BaMg10Ag2 (Fmmm), (001) surface | r2SCAN | specific surface energy: 0.73 J/m²
Zr3CdO (Cmcm), (001)-oriented surface | r2SCAN | specific surface energy: 1.66 J/m²
tetradymite-type Sb2Te2Se (R-3m), (0001) surface | r2SCAN+rVV10 | specific surface energy: 0.16 J/m²
CsI2F (P4/mmm), (210)-oriented surface | r2SCAN+rVV10 | specific surface energy: 0.17 J/m²
Fe2Co3Ge (P-3m1), (0001)-oriented surface | r2SCAN | specific surface energy: 2.20 J/m²
Fe8Co2Ga (C2/m), (10-1)-oriented surface | r2SCAN | specific surface energy: 2.29 J/m²
HfMoGe (Pnma), (112)-oriented surface | r2SCAN+rVV10 | specific surface energy: 2.44 J/m²
Ag2HgSiSeS3 (Cm), (001) surface | r2SCAN (remark: may be polar) | specific surface energy: 0.90 J/m²
Sc2Zr2Co2In5 (Pbam), (100)-oriented surface | r2SCAN | specific surface energy: 0.81 J/m²
β-Cu2V2O7 (C2/c), (11-1) surface | r2SCAN | specific surface energy: 0.58 J/m²
Cs2Rb2O (Pbam), (081) surface | r2SCAN+rVV10 | specific surface energy: 0.13 J/m²
β′-MoO3, (10-1)-oriented surface | r2SCAN (remark: perhaps lowered by a distortion) | specific surface energy: 0.50 J/m²
RbIrSi (P4/nmm), (001)-oriented surface | r2SCAN+rVV10 | specific surface energy: 0.10 J/m²
ZnAl5O8 (F-43m), (311)-oriented surface | r2SCAN (remark: perhaps lowered by a distortion) | specific surface energy: 0.03 J/m²
In4SnSb2Se (I-42m), (112)-oriented surface | r2SCAN+rVV10 | specific surface energy: 0.56 J/m²
Na2SO3 (P-3), (0001) surface | r2SCAN | specific surface energy: 0.35 J/m²